Calculated properties

Within r2SCAN, monoclinic Nb12WO33 in C2, no. 5 is found to have an elastic constant (C46) of 2.3 GPa.
hexagonal SrIn2P2 in P63/mmc, no. 194 was studied in r2SCAN+rVV10, where its isochoric specific heat at 298 K equals 0.307 J/(g K).